Computed values

[DFT (r2SCAN)] CdAlAsSe [R3m]: hydrostatic piezoelectric coefficient = 0.7 pC/N, least principal strain coefficient in a field along the polar axis = -0.63 pC/N, largest piezoelectric shear coefficient = 2.4 pC/N, largest coupling of a shear thickness vibration = 0.2 %
[DFT (r2SCAN)] wurtzite MgS [P63mc]: hydrostatic piezoelectric coefficient = 1.3 pC/N, least principal strain coefficient in a field along the polar axis = -5.7 pC/N, largest piezoelectric shear coefficient = 16.2 pC/N, largest coupling of a shear thickness vibration = 9.6 %, sensing figure of a clamped film = 8.8 GV/m